compound; system; theory; remark; zinc-67 isotropic hyperfine constant [MHz]; smallest-magnitude principal value of the ⁶⁷Zn hyperfine tensor [MHz]; intermediate-magnitude principal value of the ⁶⁷Zn hyperfine tensor [MHz]; principal ⁶⁷Zn hyperfine coupling constant of largest magnitude [MHz]
a-GaZnO (Ga:Zn = 1:5); "Zn atom (neighbours O at 1.96, 2.01 and 2.06 Å; nearest metal Zn at 2.77 Å; 3.25 Å from the defect) with the most spin in its sphere at an O vacancy holding one H (charge 0; as H on metal; the missing O was bonded to 4 Zn; nearest metals Zn at 1.8 Å, Zn at 1.8 Å, Zn at 2.2 Å, Zn at 2.7 Å and Zn at 3.3 Å)"; LAK on r2SCAN geometries; "not checked against measurements; a learned potential made the glass; it may ionize in a larger cell; the isotropic part lacks core polarization; this form is never the stable one in HSE06"; 388; 375; 378; 410
amorphous InGaZnO4 of low density (5.24 g/cm³); "Zn atom (neighbours O at 1.96, 1.98 and 1.98 Å; nearest metal Zn at 2.94 Å; 1.77 Å from the defect) at an O vacancy (charge +1; the missing O was bonded to 2 Ga and 1 Zn; nearest metals Zn at 1.8 Å, Ga at 1.8 Å, Ga at 2.8 Å, Ga at 3.7 Å and In at 3.9 Å)"; r2SCAN; "not checked against measurements; a learned potential made the glass; the isotropic part lacks core polarization; this form is never the stable one in HSE06"; 90.0; 84.0; 88.0; 100
amorphous Ga-Zn oxide (Ga:Zn = 1:1); "Zn atom (neighbours O at 1.94, 1.95, 2.05, 2.28 and 2.28 Å; nearest metal Zn at 2.76 Å; 4.37 Å from the defect) at an O vacancy (charge +1; the missing O was bonded to 2 Ga and 1 Zn; nearest metals Ga at 1.6 Å, Zn at 2.6 Å, Ga at 2.7 Å, Ga at 3.1 Å and Zn at 3.2 Å)"; r2SCAN; "not checked against measurements; a learned potential made the glass; the isotropic part lacks core polarization; this form is never the stable one in HSE06"; 14.2; 13.4; 13.8; 15.5
amorphous Ga-Zn oxide (Ga:Zn = 1:2); "Zn atom (neighbours O at 1.92, 2.01 and 2.03 Å; H at 1.61 Å; nearest metal Zn at 2.78 Å; 1.61 Å from the defect) at an O vacancy holding one H (charge 0; as H on metal; the missing O was bonded to 1 Ga and 3 Zn; nearest metals Ga at 2.0 Å, Zn at 2.0 Å, Zn at 2.3 Å, Zn at 2.6 Å and Ga at 3.5 Å)"; r2SCAN; "not checked against measurements; a learned potential made the glass; the isotropic part lacks core polarization; this form is never the stable one in HSE06"; 27.9; 26.1; 26.6; 31.0